We ran DFT (r2SCAN) on an O atom (bonded to 2 In and 3 Zn; to 1 In and 3 Zn without the defect; 3.62 Å from the defect) at an O vacancy holding two H (charge +2; as one H on metal and a hydroxyl; the missing O was bonded to 2 In and 2 Zn; nearest metals Zn at 1.9 Å, In at 2.4 Å, Zn at 2.7 Å, In at 2.7 Å and Zn at 3.1 Å) in amorphous In-Zn oxide (In:Zn = 1:2) (remark: not checked against measurements; a learned potential made the glass; without the cell's charged background, about 0.2 eV higher per unit of positive charge; with the core hole its sign may differ) and found that its O 1s binding energy shift in the initial-state approximation, relative to the O mean in the pristine film is 0.08 eV and its initial-state O 1s core-level binding energy shift relative to the same atom in the defect-free structure is 0.27 eV.
When an O atom (bonded to 1 In, 1 Ga and 1 Zn; 3.25 Å from the defect) at an O vacancy (charge 0; the missing O was bonded to 3 In and 1 Ga; nearest metals In at 1.9 Å, In at 2.1 Å, In at 2.3 Å, Ga at 2.9 Å and Zn at 3.3 Å) in amorphous InGaZnO_x (In/Ga/Zn molar ratio 3/1/2) is calculated with HSE06 on r²SCAN geometries (remark: such values missed their lab check; a learned potential made the glass), the C_Q (e²qQ/h) of ¹⁷O is 5.17 MHz.